Calculated properties

Crystal, Space group, System, Method, Result
WRh, "Pmma, #51", "(100)-oriented surface, slab: large", RPBE, adsorption energy of H2O by RPBE -0.33 eV; adsorption energy of NH3 by RPBE -0.70 eV; adsorption energy of H2O less that of NH3 by RPBE 0.38 eV
ScZrN2, P4/mmm, (110) surface, RPBE, adsorption energy of H2O by RPBE -0.32 eV
GdCu2O4, C2/c, "(111) surface, slab: large", RPBE, adsorption energy of H2O by RPBE -0.62 eV; adsorption energy of NH3 by RPBE -0.69 eV; adsorption energy of H2O less that of NH3 by RPBE 0.065 eV
Al₂GeTe, "I-42d, #122", (110)-oriented surface, RPBE, adsorption energy of H2O by RPBE -0.68 eV